Calculated properties

r2SCAN run on CaBiSbB2O7 (R3) finished: mean electron mass = 0.58 electron masses
HSE06+D3(BJ) run on C7H5Cl2NO2 (P-1), in the C7H5Br2NO2 lattice (remark: doubtful) finished: mean electron mass = 5.25 electron masses
r2SCAN run on Sr3SiO (Pnma) finished: mean electron mass = 0.19 electron masses
SOGGA11 run on C6H4N2Se (P21/c), at 6 GPa (remark: doubtful: the result may have an error that comes from the set-up or the analysis) finished: mean electron mass = 3.68 electron masses
r2SCAN run on Pb2Cd2ZnSe5 (Cm) finished: mean electron mass = 0.95 electron masses
HSE06 run on LiICl2 (P6_3/mmc), under 0.5 GPa pressure finished: mean electron mass = 0.52 electron masses
r2SCAN run on W3MoO12 (Pmm2), (010) in-plane biaxial strain of +0.5% (remark: doubtful) finished: mean electron mass = 0.27 electron masses
PBEsol run on Li10Zn4O9 (P4_2/nmc), (001) in-plane biaxial strain of +1% finished: mean electron mass = 0.49 electron masses
PBEsol run on Pb3Cd2S5 (I4/mmm) finished: mean electron mass = 0.24 electron masses
PBEsol run on Ba2InGaO5 (Cm), (001) in-plane biaxial strain of +0.5% finished: mean electron mass = 0.32 electron masses
PBEsol run on hexagonal SrNiO3 (P63/mmc) finished: mean electron mass = 1.22 electron masses
PBEsol run on HfMo2S8 (P-3m1) finished: mean electron mass = 0.72 electron masses
AM05+U run on Sr3NiO4 (Pm-3m) (remark: not the ground state; doubtful) finished: mean electron mass = 1.69 electron masses
PBEsol run on La2AlLuO6 (Pm), ε = +2% along [001], all other strain components zero finished: mean electron mass = 0.52 electron masses
r2SCAN run on Bi2YInO6 (Pc), (001) in-plane biaxial strain of -1.2% finished: mean electron mass = 1.19 electron masses
r²SCAN+rVV10 run on C5FeO5 (C2/c), (100) in-plane biaxial strain of -2.4% finished: mean electron mass = 3.53 electron masses
rev-vdW-DF2 run on WMo3S7Te (P3m1) (remark: doubtful) finished: mean electron mass = 0.46 electron masses
mBJ run on orthorhombic perovskite cadmium titanate (Pnma) (remark: doubtful) finished: mean electron mass = 1.11 electron masses
r²SCAN+D4 run on CH7N7O4 (Pc) (remark: doubtful) finished: mean electron mass = 6.59 electron masses
MS2 run on α-germanium monosulfide, shear strain of +5.4% between the [100] and [010] directions (remark: doubtful) finished: mean electron mass = 0.38 electron masses
AK13 run on Mg2SnSiN4 (Ama2) finished: mean electron mass = 0.28 electron masses
PBEsol run on Ca3LuNP2 (Immm) (remark: doubtful: the gap is so narrow that the bands may be inverted) finished: mean electron mass = 0.20 electron masses
HSE06 run on Dy2Si2O7 (C2/m) finished: mean electron mass = 0.94 electron masses
MS2 run on Mg3WO6 (R3) finished: mean electron mass = 2.21 electron masses